Task: estimate the PBE0-D3(BJ)//ωB97X-D3(BJ) result for the reactant complex of the gas-phase protolysis TaCl5 + (CH3)2NNH2 → Ta(CH3N(CH3)NH)Cl4 + HCl (singlet) (remark: not checked against measurements).
Answer: enthalpy relative to the separated reactants at 298 K -110.6 kJ mol⁻¹

Q: What does r²SCAN-D4//ωB97X-D3(BJ) give for the reactant complex of the gas-phase abstraction CuI + SiH3 → Cu + SiH3I (spin multiplicity 2) (remark: not checked against measurements)?
A: The enthalpy relative to the separated reactants at 298 K is -144.1 kJ mol⁻¹.

Q: What does ωB97M-V//ωB97X-D3(BJ) give for the reactant complex of the gas-phase abstraction Ni(tmeda)Cl2 + CH3 → Ni(CH3N(CH3)CH2CHN(CH3)CH3)Cl2 + CH4 (doublet; tmeda: tetramethylethylenediamine) (remark: not checked against measurements; spin-contaminated)?
A: The enthalpy relative to the separated reactants at 298 K is 22.9 kJ mol⁻¹.

Task: estimate the ωB97M-V//ωB97X-D3(BJ) result for an intermediate along the protonolysis pathway SiH3N(CH3)2(g) + HI(g) → SiH3I(g) + HN(CH3)2(g) (multiplicity = 1, with the newly formed H-N bond, the pre-existing Si-N bond and no other reacting bond) (remark: not checked against measurements).
Answer: enthalpy relative to the separated reactants at 298 K -37.1 kJ mol⁻¹

Task: estimate the ωB97M-V//ωB97X-D3(BJ) result for the reactant complex of the gas-phase oxidative addition Ru(dmbd)(CO)2 + SiH2Cl2 → Ru(SiH2Cl)(dmbd)Cl(CO)2 (singlet; dmbd: 2,3-dimethylbutadiene) (remark: not checked against measurements).
Answer: enthalpy relative to the separated reactants at 298 K -133.4 kJ mol⁻¹

Q: What does PW6B95-D3(BJ)//ωB97X-D3(BJ) give for the product complex of the gas-phase reaction Ru(EtCp)(dmpd) + SiH(NH2)3 → RuH(dmpd) + Si(NH2)3(cyclo[C(CH2CH3)CHCHCHCH]) (singlet; second reactant: a molecular model of a hydride on nitride; surface modeled: silicon nitride; dmpd: 2,4-dimethylpentadienyl) (remark: not checked against measurements)?
A: The enthalpy relative to the separated reactants at 298 K is 88.7 kJ mol⁻¹.

Task: estimate the r²SCAN-D4//ωB97X-D3(BJ) result for the reactant complex of the gas-phase reaction Mo(cyclo[CH2CHCHCHCHCHCH])(CO)2 + SiH3OH → MoH(cyclo[CH2CHCHCHCHCHCH])(OSiH3)(CO)2 (singlet; second reactant: a molecular model of a lone silanol, in its smallest model; surface modeled: silica) (remark: not checked against measurements).
Answer: enthalpy relative to the separated reactants at 298 K -106.7 kJ mol⁻¹

Task: estimate the PW6B95-D3(BJ)//ωB97X-D3(BJ) result for the exit-channel complex of the protolysis HfF4(g) + HCl(g) → HfClF3(g) + HF(g) (singlet spin state) (remark: not checked against measurements).
Answer: enthalpy relative to the separated reactants at 298 K -13.5 kJ mol⁻¹

Q: What does PW6B95-D3(BJ)//ωB97X-D3(BJ) give for an intermediate of the gas-phase ligand exchange Ru(EtCp)(dmpd) + AlH3 → RuH(EtCp) + AlH2(dmpd) (singlet, with both the old and the new bonds; dmpd: 2,4-dimethylpentadienyl) (remark: not checked against measurements)?
A: The enthalpy relative to the separated reactants at 298 K is -113.1 kJ mol⁻¹.

Task: estimate the PW6B95-D3(BJ)//ωB97X-D3(BJ) result for the product complex of the gas-phase silylation Ru(EtCp)(dmpd) + SiH4 → Ru(EtCp)(SiH3) + Hdmpd (singlet; Hdmpd: 2,4-dimethyl-1,3-pentadiene, dmpd: 2,4-dimethylpentadienyl) (remark: not checked against measurements).
Answer: enthalpy relative to the separated reactants at 298 K -67.4 kJ mol⁻¹

Q: What does r²SCAN-D4//ωB97X-D3(BJ) give for the HfCl4···cyclo[OSiH2OSiH2OSiH2OSiH2] reactant complex leading to Hf(OSiH2OSiH2OSiH2OSiH2Cl)Cl3 in the gas phase (singlet; second reactant: a molecular model of a siloxane ring of four Si; surface modeled: silica) (remark: not checked against measurements)?
A: The enthalpy relative to the separated reactants at 298 K is -39.6 kJ mol⁻¹.

Task: estimate the PW6B95-D3(BJ)//ωB97X-D3(BJ) result for the reactant complex of the gas-phase reaction MoCl5 + cyclo[NHSiH2NHSiH2] → Mo(cyclo[NSiH2NHSiH2])Cl4 + HCl (doublet; second reactant: a molecular model of a silazane ring of two Si; surface modeled: silicon nitride) (remark: not checked against measurements; a structure keeps a stray imaginary mode).
Answer: enthalpy relative to the separated reactants at 298 K -93.2 kJ mol⁻¹